Q: What does SevenNet-l3i5 (machine-learned potential) give for RuCoNi₂Si₈ (R-3m) (at 6 GPa)?
A: The cell volume per atom is 13 Å³ per atom.

Task: estimate the vdW-DF2 result for TiReFe₄ (F-43m) (fixed TiMnFe₄ cell).
Answer: calculated band gap 0.0 eV

Q: What does MS2 give for Mg₄Rh₂PtAu (R-3m) (remark: doubtful: it includes the strain energy of another functional's geometry)?
A: The enthalpy of formation is -0.6 eV/atom.

Task: estimate the PBEsol result for LaHfSbO₆ (P312) ((11-20) in-plane biaxial strain of +1%).
Answer: median photon energy hν for optical transitions 8.381 eV, total energy per atom referenced to zero strain 1.453 meV/atom and average in-plane stress (tensile positive) 1.836 GPa